Calculated properties

Y on Ge's site in α-GeSe (Pnma) (in the growth that favours it most, with chemical potentials relative to the elements of -4.82 eV for Y and 0 eV for Ge) was studied in r2SCAN+rVV10 with HSE06 band edges + a hydrogenic model with r2SCAN's band mass (remark: not converged with the cell's size; not checked against measurements), where its formation energy with Fermi level at valence band top (charge 0) equals 1.74 eV.
La(Nb) in rhombohedral LN (No. 161) (growth conditions chosen to minimise the dopant's formation energy, chemical potentials of -8.41 eV (La) and -7.72 eV (Nb) referenced to the elements) was studied in r2SCAN with HSE06 band edges (remark: not converged with the cell's size; an unsure finite-size correction; not checked against measurements), where its formation energy with Fermi level at valence band top (charge +4) equals -0.55 eV.
Within r2SCAN with HSE06 band edges, Au(i) in AlAs (aluminium arsenide) (best-case growth conditions for incorporation, μ_Au = 0 eV with the elemental standard state as zero) (remark: a lower state may be missing; the defect may not keep this charge in a larger cell; not checked against measurements) is found to have a formation energy with Fermi level at valence band top (charge +2) of 1.52 eV.
Ta(Al) in ordered In0.75Al0.25As (No. 215) (ordered phase of the alloy, optimal growth conditions for incorporation, chemical potentials of -0.6 eV (Ta) and -0.49 eV (Al) relative to their elemental references) was studied in r2SCAN+rVV10 with HSE06 band edges (remark: not checked against measurements), where its formation energy with Fermi level at valence band top (charge +2) equals 1.18 eV, its formation energy with Fermi level at valence band top (charge +1) equals 1.71 eV, its formation energy with Fermi level at valence band top (charge 0) equals 2.54 eV, its formation energy with Fermi level at valence band top (charge -1) equals 4.46 eV and its formation energy with Fermi level in mid gap equals 2.22 eV.
H(i) in ordered Hf0.5Zr0.5O2 (No. 4) (ordered alloy, under the most favorable growth conditions for the defect, Δμ_H = -0.71 eV relative to the elemental phase) was studied in r2SCAN with HSE06 band edges (remark: a lower state may be missing; not checked against measurements), where its formation energy with Fermi level at valence band top (charge +1) equals -1.90 eV, its formation energy with Fermi level at valence band top (charge -1) equals 5.92 eV and its formation energy with Fermi level in mid gap equals 0.96 eV.
Zr(Ge) in alpha-quartz germanium oxide (No. 152) (growth conditions chosen to minimise the dopant's formation energy, chemical potentials of -6.26 eV (Zr) and 0 eV (Ge) referenced to the elements) was studied in r2SCAN with HSE06 band edges (remark: not checked against measurements), where its formation energy with Fermi level at valence band top (charge +2) equals 0.16 eV, its formation energy with Fermi level at valence band top (charge 0) equals 1.58 eV and its formation energy with Fermi level in mid gap equals 1.58 eV.
Within r2SCAN with HSE06 band edges, Sn(Mg) in MgO (magnesia) (growth conditions chosen to minimise the dopant's formation energy, chemical potentials of 0 eV (Sn) and -3.1 eV (Mg) referenced to the elements) (remark: not checked against measurements) is found to have a formation energy with Fermi level at valence band top (charge +1) of -0.36 eV and a formation energy with Fermi level at valence band top (charge 0) of 4.01 eV.
Within r2SCAN with HSE06 band edges, Mn(Ga) in corundum-type gallia (growth conditions chosen to minimise the dopant's formation energy, chemical potentials of -2.46 eV (Mn) and -2.29 eV (Ga) referenced to the elements) (remark: not checked against measurements) is found to have a formation energy with Fermi level at valence band top (charge +3) of -3.17 eV, a formation energy with Fermi level at valence band top (charge +1) of -2.64 eV, a formation energy with Fermi level at valence band top (charge 0) of 0.40 eV, a formation energy with Fermi level at valence band top (charge -1) of 4.14 eV and a formation energy with Fermi level in mid gap of -0.32 eV.
Al(Zr) in zircon (ZrSiO4) (growth conditions chosen to minimise the dopant's formation energy, chemical potentials of -6.64 eV (Al) and -9.29 eV (Zr) referenced to the elements) was studied in r2SCAN with HSE06 band edges (remark: not checked against measurements), where its formation energy with Fermi level at valence band top (charge +1) equals 3.17 eV, its formation energy with Fermi level at valence band top (charge -1) equals 4.92 eV and its formation energy with Fermi level in mid gap equals 1.70 eV.
Within r2SCAN with HSE06 band edges, Br(O) in hexagonal lanthanum(III) oxide (Wyckoff position 1a, coordinated by 6 La and 6 O at 2.94 Å on average, most favourable growth limit, μ_Br − μ_Br(element) = -3.84 eV and μ_O − μ_O(element) = -6.12 eV) (remark: a lower state may be missing; not checked against measurements) is found to have a formation energy with Fermi level at valence band top (charge +1) of -2.15 eV and a formation energy with Fermi level in mid gap of 0.49 eV.
B(i) in 3R-molybdenum(IV) sulfide (best-case growth conditions for incorporation, μ_B = -0.2 eV with the elemental standard state as zero) was studied in r2SCAN+rVV10 with HSE06 band edges (remark: a lower state may be missing; the defect may not keep this charge in a larger cell; an unsure finite-size correction; not checked against measurements), where its formation energy with Fermi level at valence band top (charge +3) equals 2.94 eV.
Mo(i) in wurtzite cadmium(II) selenide (No. 186) (best-case growth conditions for incorporation, μ_Mo = 0 eV with the elemental standard state as zero) was studied in r2SCAN+rVV10 with HSE06 band edges (remark: a lower state may be missing; not checked against measurements), where its formation energy with Fermi level at valence band top (charge +2) equals 1.14 eV and its formation energy with Fermi level at valence band top (charge +1) equals 2.53 eV.